Computed values

With PET-OMAD-S (machine-learned potential), we obtain for Ge2SeS3 (Cm) (remark: doubtful: it includes the strain energy of another functional's geometry) an E_form of -0.3 eV atom⁻¹.